monoclinic La2CoSi2 in C2/m, #12 was studied in r²SCAN, where its atomic volume equals 22.7 A^3/atom.

PuMg2Sb2 in P-3m1 was studied in r²SCAN+rVV10, where its atomic volume equals 28.0 A^3/atom.

Within r²SCAN+rVV10, orthorhombic B2P2N2Br4Cl6 in Cmce, #64 is found to have an atomic volume of 24.7 A^3/atom.

tetragonal Th5BS4 in I4/m, #87 was studied in r²SCAN, where its atomic volume equals 23.4 A^3/atom.

monoclinic Nb6Mo3Rh in P2_1/m, #11 was studied in r²SCAN, where its atomic volume equals 16.8 A^3/atom.

Within r²SCAN, Ba6Au3O in Cmc21 is found to have an atomic volume of 39.6 A^3/atom.

Within r²SCAN, orthorhombic CaIrIn2 in Pnma, #62 is found to have an atomic volume of 22.4 A^3/atom.

PtAg2Zn in P4/mmm was studied in r²SCAN, where its atomic volume equals 15.7 A^3/atom.

Within r²SCAN, tetragonal ScNbPd14 in P4/mmm, #123 is found to have an atomic volume of 15.2 A^3/atom.

V7S8 in P3121 was studied in r²SCAN, where its atomic volume equals 16.2 A^3/atom.

cubic FrK2Sb in Fm-3m, #225 was studied in r²SCAN+rVV10, where its atomic volume equals 40.1 A^3/atom.

Ni15Al4Si in P4/mmm was studied in r²SCAN, where its atomic volume equals 10.8 A^3/atom.

Within r²SCAN+rVV10, NaH2SI in Pmma is found to have an atomic volume of 23.4 A^3/atom.

PbMgF4 in Cmc21 was studied in r²SCAN, where its atomic volume equals 13.5 A^3/atom.

cubic Ra2NiNpO6 in Fm-3m, #225 was studied in r²SCAN+U, where its atomic volume equals 14.9 A^3/atom.

Within r²SCAN, orthorhombic Y6Ru5Au in Immm, #71 is found to have an atomic volume of 20.1 A^3/atom.

Within r²SCAN, orthorhombic RaCuScS3 in Cmcm, #63 is found to have an atomic volume of 22.2 A^3/atom.

Fe3ZnSb12 in R-3 was studied in r²SCAN, where its atomic volume equals 25.1 A^3/atom.

monoclinic MnTcCl6 in C2, #5 was studied in r²SCAN+U+rVV10, where its atomic volume equals 24.1 A^3/atom.

Within r²SCAN, tetragonal Ca2AuIn8 in P4/mmm, #123 is found to have an atomic volume of 25.2 A^3/atom.

Within r²SCAN, cubic Ca7Y in Fm-3m, #225 is found to have an atomic volume of 41.5 A^3/atom.

K3Bi5(PO4)6 in C2/c was studied in r²SCAN, where its atomic volume equals 13.9 A^3/atom.

Within r²SCAN, monoclinic Sr2MgCu6Zn in C2/m, #12 is found to have an atomic volume of 19.8 A^3/atom.

NiCu2 in Cm was studied in r²SCAN, where its atomic volume equals 11.1 A^3/atom.